Computed values

| Crystal | Functional | Smallest bond length between Ru of the adsorbate and Si of the surface [Å] | Minimum Ru(ads)-Ru(surf) bond distance [Å] | Smallest bond length between C of the adsorbate and Ru of the surface [Å] | Smallest bond length between Cl of the adsorbate and Ru of the surface [Å] | r_max(Ru–C), adsorbate-internal bonds [Å] | r_max(C–O), adsorbate-internal bonds [Å] |
|---|---|---|---|---|---|---|---|
| RuCl2(CO)3 adsorbed on Ru/Si-terminated CsCl-type RuSi(110) | rev-vdW-DF2 | 2.44 | 2.92 | 2.18 | 2.53 | 1.99 | 1.18 |